Calculated properties

Compound & System & Theory & Remark & Result \\
\hline
gas-phase dissociative ionization e⁻ + HfCl3(dmp) → HfCl2(dmp)⁺ + Cl + 2 e⁻ & dmp: 3-dimethylaminopropyl & B2GP-PLYP-D3(BJ)//ωB97X-D3(BJ) & not checked against measurements & reaction threshold energy from thermochemistry at 0 K 10.53 eV \\
SiF$_4$(a) → SiF$_3$(a) + F(a) on the Ru(0001) facet & - & RPBE//rev-vdW-DF2 & DFT didn't follow the whole path & transition-state energy referenced to the vapor-phase reactant 1.15 eV \\
gaseous MnO3⁻ & singlet, anion of: manganese trioxide & ωB97X-D3(BJ) & - & Mn Hirshfeld charge 0.24 e; Hirshfeld atomic charge of each O -0.41 e \\
native cobalt oxide, modelled as wurtzite CoO(0001) with 5.7 bridging OH/nm² & reaction O-H* + HfCl4 → O-HfCl3* + HCl at a full inhibitor layer of aniline (bound by aniline + OH* → C6H6N* + H2O; 3.6 per nm²), less one molecule per cell,, 1.40 nm² surface unit cell, gas-phase pressure of 10 Pa & transition-state theory on HSE06-D3(BJ)//r²SCAN+rVV10 & not checked against measurements; from a constrained structure, not a true saddle; the true top may be higher; with estimated vibrations & Arrhenius activation energy referenced to the adsorbed state at 250 °C 1.13 eV; decadic logarithm of the rate coefficient in s⁻¹ for reaction out of the adsorbed state at 250 °C 2.2; log10 of the reaction probability at 250 °C 0.0 \\